Computed values

At the harmonic transition-state theory on RPBE//rev-vdW-DF2 level, *Si3H8 decomposition to *SiH3SiH2 + *SiH3 over the Si-terminated (111) facet of CoSi2 already covered by 9.0 Cl adatoms per nm² (1.12 nm² cell) (remark: the layer rearranges into a higher form than its reference, and a lower one may exist; an adsorbed state may be short-lived; the surface itself rearranges; may include a further rebuilding of the surface; only an estimate, as no saddle converged) shows a log10 of the backward rate constant in s⁻¹ (300 °C, per site at unit coverages) of 13.1.

At the harmonic transition-state theory on RPBE//rev-vdW-DF2 level, the reaction Ru(Cp)* → Ru(cyclo[CCHCHCHCH])* + H* on Ru(10-11) (remark: an adsorbate's ring lies on the surface, and has nearly left its metal) shows a log10 of the backward rate constant in s⁻¹ (300 °C, per site at unit coverages) of 6.9.

At the harmonic transition-state theory on RPBE//rev-vdW-DF2 level, the reaction Ni(cyclo[CCHCHCHCH])(CH2CHCH2)* → Ni(CH2CHCH2)* + cyclo[CCHCHCHCH]* on Ni/Si-terminated NiSi(010) (axes b < a < c) shows a log10 of the backward rate constant in s⁻¹ (300 °C, per site at unit coverages) of 0.6.